{"compound": "beta1-Ni₃Si", "system": "+2% equibiaxial strain in (110)", "method": "DFT (r2SCAN)", "cell volume per atom [A^3/atom]": 11}
{"compound": "Mo₅Ag₂", "space_group": "C2/m, No. 12", "method": "DFT (r2SCAN)", "cell volume per atom [A^3/atom]": 16}
{"compound": "ordered Mg₀.₂Hg₀.₄Zn₀.₄S", "space_group": "C222₁, No. 20", "method": "DFT (PBEsol)", "cell volume per atom [A^3/atom]": 22}
{"compound": "MgBe₇S₅Se₃", "space_group": "P3m1, No. 156", "method": "r2SCAN+rVV10", "cell volume per atom [A^3/atom]": 16}